First-principles data

splitting of chemisorbed CNH₂ into adsorbed CNH and a hydrogen adatom on Si-terminated Mo₅Si₃(110)
functional: harmonic transition-state theory on r2SCAN+rVV10//rev-vdW-DF2
remark: the same calculation in rev-vdW-DF2 missed its lab check on barriers
base-10 logarithm of the forward reaction rate constant in s⁻¹ at 200 °C: -2.6
base-10 logarithm of the forward reaction rate constant in s⁻¹ at 300 °C: 0.0
base-10 logarithm of the forward reaction rate constant in s⁻¹ at 400 °C: 1.9
log10 kb (s⁻¹ per site, unit coverages) at 300 °C: 2.3

H-terminated Ge(111) (one H per surface Ge atom), etch step (*Ge)GeH3 → *GeH + GeH2(g) (GeH2 leaving), cell area 1.25 nm²
functional: HSE06-D3(BJ)//r2SCAN+rVV10
remark: r2SCAN+rVV10 missed its lab check on desorption
ΔE_rxn (to separated products): 2.47 eV

the reaction SiH4* + Cl* → SiH3* + HCl* on Ni-terminated δ-Ni2Si(100) (axes b < a < c) precovered with 5.7 Cl per nm², 1.05 nm² cell
functional: harmonic transition-state theory on optB88-vdW//rev-vdW-DF2
remark: the same calculation in rev-vdW-DF2 missed its lab check on clean surfaces' barriers; the barrier may be too high, as the path starts above the reactants' lowest state
log10 k_fwd (s⁻¹ per site, unit coverages) at 200 °C: -2.3
log10 k_fwd (s⁻¹ per site, unit coverages) at 300 °C: 0.5
log10 k_fwd (s⁻¹ per site, unit coverages) at 400 °C: 2.4

single He atom inserted into amorphous Ti₃₇Al₂₇C₃₆, in one cell, at the most stable site, with nearby atoms Al 1.98, C 2.38, Ti 3.09 Å away, without zero-point energy
functional: DFT (r2SCAN)
remark: not checked against measurements; a learned potential made the glass
minimum solution energy per He atom, referenced to gaseous He: 1.27 eV

SiMe3Cl adsorbed on InP(100)-(2×2), ending in P dimers with one H each, undissociated, 0.72 molecules/nm²
functional: RPBE-D3//r2SCAN+rVV10
remark: not checked against measurements
electronic adsorption energy ΔE_ads, exothermic negative: -0.52 eV

Σ9 (221)[1-10] symmetric tilt grain boundary in face-centred cubic Al with Bi replacing Al at the boundary, 1 Bi/(0.48 nm² GB), tension ⊥ GB, T = 0 K, fixed lateral cell, 80-site bicrystal, min. width 5.6 Å, GB–GB distance 14 Å, ε vs. clean bicrystal length, tension > 0
functional: RPBE
remark: a rearranged structure's, as it has already given way in part
stress along the loading direction at 18% strain: 6.3 GPa
stress along the loading direction at 21% strain: 6.6 GPa

hydroxylated α-cristobalite SiO₂(101) with 4.9 single silanols per nm², reaction O-Mn(iPr-amd)* + H2O → O-Mn(OH)* + HiPr-amd (co-reactant's ligand exchange; following O-H* + Mn(iPr-amd)2 → O-Mn(iPr-amd)* + HiPr-amd; the grafted Mn is bonded to one O and one OH of the surface; iPr-amd = N,N'-diisopropylacetamidinato), 1.63 nm² supercell
functional: transition-state theory on RPBE//r2SCAN+rVV10
remark: r2SCAN+rVV10 missed its lab check on barriers; a higher saddle may lie on the way; a lower path may exist; the saddle may be that of another motion
log10(k/s⁻¹) from the adsorbed state at 300 °C: 11.7
log10(k/s⁻¹) from the adsorbed state at 400 °C: 12.2

intermediate of the gas-phase ligand exchange Ti(N(CH3)2)2Cl2 + Al(CH3)3 → Ti(N(CH3)2)2(CH3)Cl + Al(CH3)2Cl, in the singlet state, with the new bonds and those yet to be cleaved
functional: PBE0-D3(BJ)//ωB97X-D3(BJ)
remark: not checked against measurements
H_rel (298 K, separated reactants as zero): -28.3 kJ/mol

amorphous solid Ni₄₈Al₁₂C₄₀, liquid-quenched
functional: DFT (PBEsol)
remark: some light atoms bonded to each other; not fully relaxed; a learned potential made the glass
total DOS per atom at the Fermi energy: 0.41 states/(eV atom)

TiB2 [P6/mmm], N trapped at a vacancy of B, N next to 3 B
functional: DFT (r2SCAN)
remark: rough, from a coarse k-mesh
V_rel: -2.2 Å^3

breaking of the Si-O bond of Si(OH)F₂-OH by HF and H₃PO₄ together in aqueous medium, 3 additional explicit water molecules, 1 M preassociated etchant, associative pathway
functional: LC-ωPBE-D3(BJ)/SMD//B3LYP-D4
remark: this method missed its lab check; the change with temperature is unreliable
base-10 logarithm of the per-bond Eyring rate in s⁻¹ at 80 °C and a pre-associated etchant concentration of 1 mol L⁻¹: 5.9
base-10 logarithm of the per-bond Eyring rate in s⁻¹ at 160 °C and a pre-associated etchant concentration of 1 mol L⁻¹: 5.3

the transition state of the gas-phase ligand exchange AlH(CH3)2 + SiF4 → AlH(CH3)F + SiF3CH3, singlet path
functional: ωB97X-D3(BJ)
magnitude of the imaginary wavenumber: 172 cm-1
overall charge on the first reactant's atoms by Hirshfeld (stockholder) partitioning: 0.03 e

reaction Ti(N(CH3)2)3Cp(g) + 2 SiH2Cl2(g) → TiSi2(s) + CpH(g) + 3 CH3NCH2(g) + H2(g) + 4 HCl(g)
functional: optB88-vdW//rev-vdW-DF2
remark: this method missed its lab check, putting depositions too far uphill
reaction energy without zero-point or thermal corrections: 7.67 eV
Gibbs free energy of reaction at 200 °C and 1 bar partial pressure of each gas: 3.10 eV
Gibbs free energy of reaction at 300 °C and 1 bar partial pressure of each gas: 2.27 eV
Gibbs free energy of reaction at 400 °C and 1 bar partial pressure of each gas: 1.43 eV

fluorinated bixbyite In₂O₃(111), 3.4 bridge-bonded F per nm², recoil ejection of O from the surface, individual trajectory of oxygen recoiling perpendicularly outward from 1.83 Å below the slab's highest atom, initial kinetic energy 8.18 eV, 4 O–In bonds to the surface, 0 K, 1.78 nm² cell
functional: r2SCAN molecular dynamics
max. O restoring force: 4.33 eV/Å
outward z-displacement of O at max. force: 1.86 angstrom
trajectory angle to the surface normal upon detachment of the oxygen: 36 degrees
tangential kinetic energy of the oxygen atom as it breaks free of the surface: 0.30 eV
slab kinetic energy as the O atom clears the surface: 0.85 eV
largest substrate-atom displacement u_max at the instant the emitted O gets clear: 0.39 angstrom

In-Ga-Zn oxide (amorphous, 1:2:1 metal atomic ratio), Ga atom (bonded to 4 O at 1.81 to 1.95 Å), defect-free quenched configuration #5
functional: DFT (r2SCAN)
remark: such values missed their lab check; a learned potential made the glass
⁷¹Ga quadrupolar coupling constant C_Q: 23.2 MHz
quadrupole asymmetry parameter η: 0.63

o-HfO₂ [#29], complex of a titanium dopant on a hafnium site and a zirconium dopant on a hafnium site, charge +1, spin 1/2, about C1 symmetry, nucleus: O with 2 Hf at 2.14 to 2.26 Å, 1 Ti at 2.15 Å and 1 O at 2.30 Å, with the most spin
functional: r2SCAN on HSE06 geometries
remark: a lower, rearranged state exists; the electron may be partly the host's own; in a test radical the isotropic part was over 25% off the all-electron value
¹⁷O Fermi contact term: -84.7 MHz
¹⁷O anisotropic hfi parameter (A∥ − a)/2: -88.6 MHz

trigonal Nb₂N [#162], chromium dopant on a niobium site, chemical potentials bounded by the elemental phases or spontaneous vacancy formation, competing compounds not considered
functional: PBEsol on r2SCAN geometries
remark: not checked against measurements
heat of solution of bulk chromium at the Nb-rich limit: 1.55 eV
heat of solution of bulk chromium at the N-rich limit: -0.05 eV

reaction SiH3CH3* → SiH2CH3* + H* on Si-terminated MnP-type RhSi(011) (axes b < a < c) precovered with 4.4 PF3 per nm², supercell area of 1.58 nm²
functional: r2SCAN+rVV10//rev-vdW-DF2
remark: the same calculation in rev-vdW-DF2 missed its lab check on clean surfaces' barriers; it binds differently on the clean surface; the top lies below the separated reactants or products
transition-state energy relative to that on the clean surface, both referenced to the gas phase: 0.13 eV

second transition state for Ga–N bond breaking in GaN wet etching by aqueous F⁻ (cluster model GaF₂(H₂O)-NHGa(OH)₂(H₂O)), 3 further explicit waters, etchant at 1 mol/L, a path on which the metal first binds the new group; at this point: Ga-N breaks
functional: B3LYP-D4/C-PCM
length of the Ga–N bond to the leaving group: 3.007 angstrom
magnitude of the imaginary wavenumber: 124 cm-1

cubic PtAl [#198], unsupported 1.22-nm-thick nanosheet with (100) faces, made, Al/Pt-terminated 10-layer film, both faces cut 0.92 Å above the next Al/Pt layer, one-sided ordered F adsorption of 4.2 atoms/nm² on top, at 300 K, current along the less conducting of the in-plane <100> axes, by atomic-sphere projection
functional: DFT (r2SCAN)
G_ads/G_total (ballistic, adsorbed F): 1.0 %
fraction of the ballistic conductance carried by layer 1 from the top (Al/Pt): 10.6 %
fraction of the ballistic conductance carried by layer 2 from the top (Al/Pt): 12.5 %
fraction of the ballistic conductance carried by layer 3 from the top (Al/Pt): 9.7 %
fraction of the ballistic conductance carried by layer 4 from the top (Al/Pt): 9.4 %
fraction of the ballistic conductance carried by layer 5 from the top (Al/Pt): 8.3 %

surface reaction Al(CH₃)I* → Al(CH₃)* + I* over η2-CuAl(001) (Al/Cu termination, b < c < a setting)
functional: optB88-vdW//rev-vdW-DF2
remark: this method puts whole depositions too far uphill
reaction energy with each species adsorbed separately: -0.11 eV

substitutional H at the Ir site 3.5 Å below the Si-terminated IrSi(011) surface, b < a < c, H at a side of the vacated site, vacancy formation included
functional: RPBE on rescaled rev-vdW-DF2 geometries
remark: the same calculation in rev-vdW-DF2 missed its lab check on pure metals
ΔE_sub for H replacing Ir, gas-phase ½ H₂ and solid Ir references: 1.62 eV

second transition state in the aqueous cleavage of the Si-H bond of SiH2(NH2)-H (a cluster model of hydrogen-rich nitride or polysilazane) by HF, 3 further explicit waters, etchant at 1 mol/L, associative path; at this point: Si-O forms
functional: B3LYP-D4/C-PCM
length of the Si–H bond to the leaving group: 1.512 angstrom
magnitude of the imaginary wavenumber: 43 cm-1
r(Si–O, forming): 2.951 angstrom
angle between the forming bond and the leaving-group bond: 85 degrees

hydroxylated m-ZrO₂(1̄11) at a bridging OH coverage of 4.5 nm⁻², C atom (bonded to 2 H and 2 C; one of 2 alike) of intact adsorbed BuNH2, surface coverage 0.75 nm⁻²
functional: r2SCAN ΔSCF on r2SCAN+rVV10 geometries
remark: not checked against measurements; a bond of the surface opens
core-level C 1s binding-energy shift (relative to C bonded to 2 H and 2 C in gaseous BuNH2, a mean over 2 such atoms): -0.79 eV
initial-state part of the C 1s shift (relative to C bonded to 2 H and 2 C in gaseous BuNH2, a mean over 2 such atoms): 0.23 eV
final-state (screening) part of the C 1s shift (relative to C bonded to 2 H and 2 C in gaseous BuNH2, a mean over 2 such atoms): -1.02 eV